Simulation summary

Formula, Space group, Case, Method, Remark, Bader charge of the Ir atom in charge state -1 [e]
α-tellurium dioxide, P41212, Ir_Te, r2SCAN meta-GGA, this charge state isn't settled, 1.45